Simulation summary

When substitutional yttrium on the boron site (Y$_{B}$) in zinc-blende boron phosphide is calculated with DD-RSH-CAM (remark: not converged with the cell's size; a charge may not be stable), the transition level above valence band (+2/+1) is 0.29 eV and the transition level below conduction band (+2/+1) is 1.66 eV.